r2SCAN+U gives YCu3V4O12 in C2/m an yttrium electric field gradient (Vzz) of 1.08 ×10²¹ V/m² and an EFG asymmetry parameter η at the Y site of 0.35.